## F-exchanged hydroxylated monoclinic HfO$_2$($\bar{1}$11) slab with 2.3 terminal and 2.3 bridging OH nm⁻² and 3.1 F nm⁻² in place of OH, recoil ejection of Hf from the surface, Hf kicked along the outward surface normal, bonded by 6 Hf-O and 1 Hf-F bonds, 2.01 Å beneath the topmost atom, 1.31 nm² supercell, T = 0 K
r²SCAN molecular dynamics results
remark: not checked against measurements; may be off, as the trajectory didn't conserve energy well; it passes close to another atom
critical recoil energy for the Hf to be ejected as HfFO(OH): 23.6 eV